Computed values

According to r2SCAN+U, CaCr2Cu3O12Sb2 in Pn-3, no. 201 has a NN Cu–O separation of 1.96 Å, a NN Sb–O separation of 1.98 Å, a NN Cr–O separation of 1.99 Å and a NN Ca–O separation of 2.62 Å.
At the DFT-r2SCAN level, CaFeLaY2 in P4/mmm, no. 123 shows a NN La–Fe separation of 2.72 Å, a NN Y–Fe separation of 2.74 Å and a NN Ca–Y separation of 3.86 Å.